gas-phase proton-transfer reaction HfFI3 + HF → HfF2I2 + HI by ωB97X-D3(BJ) => reaction entropy at 298 K and 1 bar 14.1 J/(mol K), zero-point contribution to the reaction enthalpy -6.6 kJ/mol
the gas-phase ligand exchange Rh(hfac)(CO)2 + Al(CH3)2Cl → RhCl(CO)2 + Al(hfac)(CH3)2, hfac: hexafluoroacetylacetonate by ωB97X-D3(BJ) => reaction entropy at 298 K and 1 bar 4.7 J/(mol K), zero-point contribution to the reaction enthalpy 0.0 kJ/mol
gas-phase ligand exchange Ti(N(CH3)2)2Cl2 + AlH3 → TiH(N(CH3)2)2Cl + AlH2Cl by ωB97X-D3(BJ) => reaction entropy at 298 K and 1 bar 15.8 J/(mol K), zero-point contribution to the reaction enthalpy 2.4 kJ/mol
the gas-phase protolysis TiCl3I + HI → TiCl2I2 + HCl by ωB97X-D3(BJ) => reaction entropy at 298 K and 1 bar -1.0 J/(mol K), zero-point contribution to the reaction enthalpy 2.0 kJ/mol
gas-phase proton-transfer reaction InCl3 + H2O2 → In(OOH)Cl2 + HCl by ωB97X-D3(BJ) => reaction entropy at 298 K and 1 bar -1.8 J/(mol K), zero-point contribution to the reaction enthalpy -10.8 kJ/mol
silylation Pt(CH3)2(cod) + Si2Cl6 = Pt(SiCl3)(CH3)(cod) + SiCl3CH3, gas phase, cod: 1,5-cyclooctadiene by ωB97X-D3(BJ) => reaction entropy at 298 K and 1 bar 5.5 J/(mol K), zero-point contribution to the reaction enthalpy 1.4 kJ/mol
bimolecular metathesis of gaseous SiH2(CH3)(N(CH3)2) and Al(CH3)3 to gaseous SiH(CH3)2(N(CH3)2) and AlH(CH3)2 by ωB97X-D3(BJ) => reaction entropy at 298 K and 1 bar 4.5 J/(mol K), zero-point contribution to the reaction enthalpy -0.3 kJ/mol
gas-phase protolysis Pt(CH3)2(cod) + CH3SH → Pt(CH3S)(CH3)(cod) + CH4, cod: 1,5-cyclooctadiene by ωB97X-D3(BJ) => reaction entropy at 298 K and 1 bar -35.1 J/(mol K), zero-point contribution to the reaction enthalpy 6.3 kJ/mol
gas-phase ligand exchange Co(Me-amd)2 + AlCl3 → Co(Me-amd)Cl + Al(Me-amd)Cl2, Me-amd: N,N'-dimethylacetamidinate by ωB97X-D3(BJ) => reaction entropy at 298 K and 1 bar 16.2 J/(mol K), zero-point contribution to the reaction enthalpy 3.4 kJ/mol
gas-phase protolysis W((CH3)3CN)2(N(CH3)2)2 + CH3OH → W((CH3)3CN)2(N(CH3)2)(CH3O) + HN(CH3)2 by ωB97X-D3(BJ) => reaction entropy at 298 K and 1 bar 10.7 J/(mol K), zero-point contribution to the reaction enthalpy 3.1 kJ/mol
metathesis reaction Ta(CH3)Cl4 + Al(CH3)3 → Ta(CH3)2Cl3 + Al(CH3)2Cl in the gas phase by ωB97X-D3(BJ) => reaction entropy at 298 K and 1 bar 3.7 J/(mol K), zero-point contribution to the reaction enthalpy 2.3 kJ/mol
gas-phase insertion MoCp2Cl2 + SiCl2 → Mo(SiCl3)Cp2Cl by ωB97X-D3(BJ) => reaction entropy at 298 K and 1 bar -198.4 J/(mol K), zero-point contribution to the reaction enthalpy 7.6 kJ/mol
the gas-phase ligand exchange Ru(dmpd)2 + AlCl3 → Ru(dmpd)Cl + Al(dmpd)Cl2, dmpd: 2,4-dimethylpentadienyl by ωB97X-D3(BJ) => reaction entropy at 298 K and 1 bar 59.4 J/(mol K), zero-point contribution to the reaction enthalpy -6.5 kJ/mol
gas-phase ligand exchange Sb(N(CH3)2)3 + BH3 → SbH(N(CH3)2)2 + BH2N(CH3)2 by ωB97X-D3(BJ) => reaction entropy at 298 K and 1 bar 20.2 J/(mol K), zero-point contribution to the reaction enthalpy 10.3 kJ/mol
gas-phase reaction HfI4 + Si(OSiH3)3 → HfI3 + SiI(OSiH3)3, second reactant: a molecular model of an E′ centre, which is a threefold Si with an unpaired electron; surface modeled: silica by ωB97X-D3(BJ) => reaction entropy at 298 K and 1 bar 0.0 J/(mol K)
gas-phase oxidative-addition pathway from Ru(CH2CHCHCH2)(CO)2 + CH3CH2I to Ru(CH2CHCHCH2)(C2H5)I(CO)2 by ωB97X-D3(BJ) (remark: the path may end in a higher isomer of the product) => reaction entropy at 298 K and 1 bar -183.5 J/(mol K), zero-point contribution to the reaction enthalpy 5.8 kJ/mol